First-principles data

Task: estimate the GGA-PBEsol result for MgY2Ni9 (R3m) (-0.75% biaxial strain in the (10-10) plane).
Answer: computed E_gap 0.0 eV

Task: estimate the WC result for Ag2F4O2Ru (#12).
Answer: computed E_gap 0.6 eV

Q: What does HLE17 give for the magnesium mercury zinc telluride MgHg2Zn3Te6 (#25) (pressurized to 2 GPa)?
A: The computed E_gap is 1.2 eV.

Q: What does r²SCAN give for GeLa2Ni4Sb3 (#115)?
A: The computed E_gap is 0.0 eV.

Q: What does rVV10 give for C6H6INO (#4)?
A: The computed E_gap is 3.1 eV.

Task: estimate the HSE result for UGeTe (I4/mmm).
Answer: computed E_gap 0.0 eV

Q: What does RS-DDH give for BrCF3 (#36) (lattice fixed to that of CClF3)?
A: The computed E_gap is 9.2 eV.

Task: estimate the GGA-PBEsol result for intermetallic Nb5CrMn4 (#123) (-4.5% isotropic strain within the (001) plane).
Answer: computed E_gap 0.0 eV

Q: What does GGA-PBEsol give for intermetallic Pd8In (#139)?
A: The computed E_gap is 0.0 eV.

Task: estimate the HSE result for the sodium scandium gallium nitride Na3Sc3Ga2N6 (#174).
Answer: computed E_gap 0.8 eV

Q: What does MGGAC give for Ge3NbO8 (#65) (lattice fixed to that of Hf3NbO8)?
A: The computed E_gap is 0.0 eV.

Q: What does r2SCAN+D4 give for C10H10Cl6IN2P (#12)?
A: The computed E_gap is 2.3 eV.

Q: What does HISS give for C9H6AuClN3PS3 (#2)?
A: The computed E_gap is 4.6 eV.

Q: What does HSE give for the titanium telluride Ti3Te4 (#12) (pressurized to 4.5 GPa)?
A: The computed E_gap is 0.0 eV.

Q: What does r2SCAN+D3(BJ) give for Bi2OSe2 (#129) (pressurized to 2 GPa)?
A: The computed E_gap is 0.9 eV.

Q: What does HSE give for GeHgLi2S3Se (#1) (P1 ordering, 50% unlike pairs)?
A: The computed E_gap is 2.4 eV.

Task: estimate the HSE result for Br2I4K2Zr (#87).
Answer: computed E_gap 3.0 eV

Task: estimate the HSE result for intermetallic IrAg2CuAl4 (#156) (+0.5% isotropic strain within the (0001) plane).
Answer: computed E_gap 0.0 eV

Q: What does HSE give for the tin hafnium germanide SnHfGe2 (#26)?
A: The computed E_gap is 0.0 eV.

Q: What does rMS-RPBEl give for intermetallic CaTiPt6 (#123)?
A: The computed E_gap is 0.0 eV.

Q: What does HSE give for TlInCuCl2Br2 (I4mm)?
A: The computed E_gap is 0.0 eV.

Q: What does HSE give for YGaCO (P63mc)?
A: The computed E_gap is 2.5 eV.

Task: estimate the HSE result for intermetallic MnAl (#221) ([111] axis strained uniaxially by +0.75%).
Answer: computed E_gap 0.0 eV

Q: What does MVS give for intermetallic RuRh4Ni (#38)?
A: The computed E_gap is 0.0 eV.